First-principles data

Ti2TaNb8 (C2/m, #12) / r2SCAN meta-GGA / CIELAB lightness L* 78 / CIELAB a* 3 / CIELAB b* (+ yellow, − blue) 1 / chroma (C*_ab) 3